DFT results

[r2SCAN] ScRu2Si (space group Cmcm): average atomic basin volume of scandium from Bader analysis = 9.9 Å3, average atomic basin volume of ruthenium from Bader analysis = 18.9 Å3, average atomic basin volume of silicon from Bader analysis = 11.5 Å3
[r2SCAN+rVV10] NaBaLaBr6 (space group P-31c): average atomic basin volume of sodium from Bader analysis = 9.4 Å3, average atomic basin volume of barium from Bader analysis = 29.0 Å3, average atomic basin volume of lanthanum from Bader analysis = 21.7 Å3, average atomic basin volume of bromine from Bader analysis = 44.5 Å3
[r2SCAN+rVV10] CsRbSe (space group Pnma): average atomic basin volume of cesium from Bader analysis = 41.5 Å3, average atomic basin volume of rubidium from Bader analysis = 29.3 Å3, average atomic basin volume of selenium from Bader analysis = 49.5 Å3
[r2SCAN] Zn2MoO4(TeO3) (space group P21): average atomic basin volume of zinc from Bader analysis = 9.8 Å3, average atomic basin volume of molybdenum from Bader analysis = 10.8 Å3, average atomic basin volume of tellurium from Bader analysis = 18.6 Å3, average atomic basin volume of oxygen from Bader analysis = 15.3 Å3
[r2SCAN] Ba2LaZn2TaO8 (space group P4/mmm): average atomic basin volume of barium from Bader analysis = 21.8 Å3, average atomic basin volume of lanthanum from Bader analysis = 17.5 Å3, average atomic basin volume of zinc from Bader analysis = 9.8 Å3, average atomic basin volume of tantalum from Bader analysis = 8.9 Å3, average atomic basin volume of oxygen from Bader analysis = 12.9 Å3
[r2SCAN] SmFe2Ge2 (space group I4/mmm): average atomic basin volume of samarium from Bader analysis = 18.1 Å3, average atomic basin volume of iron from Bader analysis = 13.8 Å3, average atomic basin volume of germanium from Bader analysis = 20.1 Å3
[r2SCAN+rVV10] C10H8F3LiN4O (space group P-1): average atomic basin volume of lithium from Bader analysis = 3.2 Å3, average atomic basin volume of carbon from Bader analysis = 8.1 Å3, average atomic basin volume of oxygen from Bader analysis = 13.0 Å3, average atomic basin volume of nitrogen from Bader analysis = 18.8 Å3, average atomic basin volume of hydrogen from Bader analysis = 6.8 Å3, average atomic basin volume of fluorine from Bader analysis = 14.7 Å3
[r2SCAN+U] BiCoO(PO4) (space group P21/c): average atomic basin volume of bismuth from Bader analysis = 19.1 Å3, average atomic basin volume of cobalt from Bader analysis = 9.6 Å3, average atomic basin volume of phosphorus from Bader analysis = 2.8 Å3, average atomic basin volume of oxygen from Bader analysis = 14.2 Å3
[r2SCAN] GaTiVO6 (space group P42nm): average atomic basin volume of gallium from Bader analysis = 6.9 Å3, average atomic basin volume of titanium from Bader analysis = 6.8 Å3, average atomic basin volume of vanadium from Bader analysis = 6.2 Å3, average atomic basin volume of oxygen from Bader analysis = 11.7 Å3
[r2SCAN+rVV10] WMoTe2Se2 (space group P-6m2): average atomic basin volume of tungsten from Bader analysis = 16.2 Å3, average atomic basin volume of molybdenum from Bader analysis = 14.4 Å3, average atomic basin volume of tellurium from Bader analysis = 28.5 Å3, average atomic basin volume of selenium from Bader analysis = 25.3 Å3
[r2SCAN+rVV10] KPbHgCl5 (space group C2/c): average atomic basin volume of potassium from Bader analysis = 22.9 Å3, average atomic basin volume of lead from Bader analysis = 24.5 Å3, average atomic basin volume of mercury from Bader analysis = 25.4 Å3, average atomic basin volume of chlorine from Bader analysis = 35.1 Å3
[r2SCAN] Hf2NiZn3 (space group Pmm2): average atomic basin volume of hafnium from Bader analysis = 14.8 Å3, average atomic basin volume of nickel from Bader analysis = 16.3 Å3, average atomic basin volume of zinc from Bader analysis = 16.6 Å3
[r2SCAN+rVV10] Sr3ZnAs3 (space group Cmce): average atomic basin volume of strontium from Bader analysis = 20.4 Å3, average atomic basin volume of zinc from Bader analysis = 14.5 Å3, average atomic basin volume of arsenic from Bader analysis = 40.2 Å3
[r2SCAN+U+rVV10] CsMgMnBr5 (space group C2/c): average atomic basin volume of cesium from Bader analysis = 37.8 Å3, average atomic basin volume of magnesium from Bader analysis = 6.1 Å3, average atomic basin volume of manganese from Bader analysis = 15.2 Å3, average atomic basin volume of bromine from Bader analysis = 40.6 Å3
[r2SCAN] CuCdVO4 (space group Cmcm): average atomic basin volume of copper from Bader analysis = 12.8 Å3, average atomic basin volume of cadmium from Bader analysis = 13.8 Å3, average atomic basin volume of vanadium from Bader analysis = 7.5 Å3, average atomic basin volume of oxygen from Bader analysis = 13.3 Å3
[r2SCAN] ZrO(SO4) (zirconyl sulphate) (space group C2/c): average atomic basin volume of zirconium from Bader analysis = 10.5 Å3, average atomic basin volume of sulfur from Bader analysis = 3.4 Å3, average atomic basin volume of oxygen from Bader analysis = 16.6 Å3
[r2SCAN] CaF2 (space group P42/mnm): average atomic basin volume of calcium from Bader analysis = 11.9 Å3, average atomic basin volume of fluorine from Bader analysis = 17.8 Å3
[r2SCAN] YZr2Fe9 (space group R-3m): average atomic basin volume of yttrium from Bader analysis = 14.4 Å3, average atomic basin volume of zirconium from Bader analysis = 14.8 Å3, average atomic basin volume of iron from Bader analysis = 14.7 Å3
[r2SCAN] La2Pt3ZnP4 (space group P-4m2): average atomic basin volume of lanthanum from Bader analysis = 20.3 Å3, average atomic basin volume of platinum from Bader analysis = 20.1 Å3, average atomic basin volume of zinc from Bader analysis = 13.3 Å3, average atomic basin volume of phosphorus from Bader analysis = 16.7 Å3
[r2SCAN] LiPa5S8 (space group C2): average atomic basin volume of lithium from Bader analysis = 4.0 Å3, average atomic basin volume of protactinium from Bader analysis = 19.8 Å3, average atomic basin volume of sulfur from Bader analysis = 22.6 Å3
[r2SCAN] Ba3Mg2Au4Zn2 (space group P-3m1): average atomic basin volume of barium from Bader analysis = 28.4 Å3, average atomic basin volume of magnesium from Bader analysis = 9.3 Å3, average atomic basin volume of gold from Bader analysis = 40.3 Å3, average atomic basin volume of zinc from Bader analysis = 21.7 Å3
[r2SCAN+rVV10] KNd3Te8 (space group P21/c): average atomic basin volume of potassium from Bader analysis = 21.8 Å3, average atomic basin volume of neodymium from Bader analysis = 20.9 Å3, average atomic basin volume of tellurium from Bader analysis = 39.2 Å3
[r2SCAN+U] Na2MnGeO4 (space group Pc): average atomic basin volume of sodium from Bader analysis = 8.9 Å3, average atomic basin volume of manganese from Bader analysis = 13.0 Å3, average atomic basin volume of germanium from Bader analysis = 8.2 Å3, average atomic basin volume of oxygen from Bader analysis = 18.0 Å3
[r2SCAN] Li5AsS4Br2 (space group Amm2): average atomic basin volume of lithium from Bader analysis = 3.9 Å3, average atomic basin volume of arsenic from Bader analysis = 14.3 Å3, average atomic basin volume of sulfur from Bader analysis = 33.7 Å3, average atomic basin volume of bromine from Bader analysis = 38.6 Å3
[r2SCAN] AgMgVO4 (space group I-4): average atomic basin volume of silver from Bader analysis = 21.8 Å3, average atomic basin volume of magnesium from Bader analysis = 5.3 Å3, average atomic basin volume of vanadium from Bader analysis = 7.3 Å3, average atomic basin volume of oxygen from Bader analysis = 17.8 Å3
[r2SCAN] YCu6Ga4 (space group P-6m2): average atomic basin volume of yttrium from Bader analysis = 15.9 Å3, average atomic basin volume of copper from Bader analysis = 14.0 Å3, average atomic basin volume of gallium from Bader analysis = 15.3 Å3
[r2SCAN+U+rVV10] Cs2RbVBr6 (space group Fm-3m): average atomic basin volume of cesium from Bader analysis = 43.2 Å3, average atomic basin volume of rubidium from Bader analysis = 25.3 Å3, average atomic basin volume of vanadium from Bader analysis = 10.1 Å3, average atomic basin volume of bromine from Bader analysis = 41.1 Å3
[r2SCAN] Ti5Ir4Zn (space group P4/mmm): average atomic basin volume of titanium from Bader analysis = 9.4 Å3, average atomic basin volume of iridium from Bader analysis = 21.4 Å3, average atomic basin volume of zinc from Bader analysis = 17.3 Å3
[r2SCAN+rVV10] Rb2ZrSe3 (space group Cmcm): average atomic basin volume of rubidium from Bader analysis = 30.1 Å3, average atomic basin volume of zirconium from Bader analysis = 14.9 Å3, average atomic basin volume of selenium from Bader analysis = 42.8 Å3
[r2SCAN] MnCoRhZn (space group F-43m): average atomic basin volume of manganese from Bader analysis = 10.6 Å3, average atomic basin volume of cobalt from Bader analysis = 12.4 Å3, average atomic basin volume of rhodium from Bader analysis = 17.4 Å3, average atomic basin volume of zinc from Bader analysis = 11.2 Å3
[r2SCAN] AgAl3(BO3)4 (space group R32): average atomic basin volume of silver from Bader analysis = 14.5 Å3, average atomic basin volume of aluminum from Bader analysis = 3.2 Å3, average atomic basin volume of boron from Bader analysis = 1.4 Å3, average atomic basin volume of oxygen from Bader analysis = 12.4 Å3
[r2SCAN] ScFe2C2 (space group Fddd): average atomic basin volume of scandium from Bader analysis = 10.2 Å3, average atomic basin volume of iron from Bader analysis = 9.7 Å3, average atomic basin volume of carbon from Bader analysis = 10.9 Å3